DFT results

interstitial O in amorphous In-Zn oxide (In:Zn = 1:2), at a site where it rests at charge 0 as a peroxide ion, with O bonded to Zn at 1.99 Å, In at 2.13 Å, Zn at 2.45 Å, and O bonded to Zn at 2.08 Å, In at 2.30 Å, In at 2.31 Å | HSE06 (relaxed in HSE06) (remark: a learned potential made the glass; not checked against measurements, and a related check on crystals missed; one site in one model) | transition level below conduction band (0/-1) 0.03 eV | transition level above valence band (0/-1) 2.05 eV
N_O in amorphous In-Ga-Zn-O (In:Ga:Zn = 2:1:3), at an O position whose bonds measured 1.88 and 1.92 Å to Zn and 2.04 Å to In before the defect was introduced | DD-PBE0 (remark: a learned potential made the glass; not checked against measurements, and a related check on crystals missed; a single hole may be bound too weakly; one site in one model; includes a lasting rearrangement of the glass) | transition level below conduction band (+1/0) 0.18 eV | transition level above valence band (+1/0) 2.87 eV
Cl_O in amorphous In-Ga-Zn-O (In:Ga:Zn = 3:2:1), O site originally coordinated by Zn (2.01 Å) and two In (2.04 and 2.10 Å) | hybrid DFT (HSE06) (remark: a learned potential made the glass; not checked against measurements; one site in one model; the ion has left its site, so it's more like an interstitial near a neutral vacancy) | transition level below conduction band (+1/-1) -0.67 eV
O_i defect in amorphous Ga-Zn oxide, cation ratio Ga:Zn = 5:1, at a site where it rests at charge 0 as a peroxide ion, with O bonded to Zn at 2.05 Å, Ga at 2.11 Å, Ga at 2.34 Å, and O bonded to Ga at 1.83 Å | DD-PBE0 (remark: a learned potential made the glass; not checked against measurements, and a related check on crystals missed; one site in one model) | transition level below conduction band (0/-2) 2.15 eV | transition level above valence band (0/-2) 2.66 eV